rMS-RPBEl gives Ba2AlNbO6 (barium aluminum niobium oxide) in #225 ([111] axis strained uniaxially by +2.4%) a strain energy Es of 6.353 meV atom⁻¹ and a uniaxial stress (+ tensile, − compressive) of 6.751 GPa.